Calculated properties

[DFT (r2SCAN)] Ga_Si defect near the interface between amorphous SiO2 and the amorphous InGaZnO4 beneath it, distance to interface 1 = 1.3 Å, in a-SiO2, O coordination number 4 (remark: one site in one model; a metastable level in HSE06; the same calculation in HSE06 missed its lab check): (0/-1) charge transition level above the a-InGaZnO4 VBM = 0.06 eV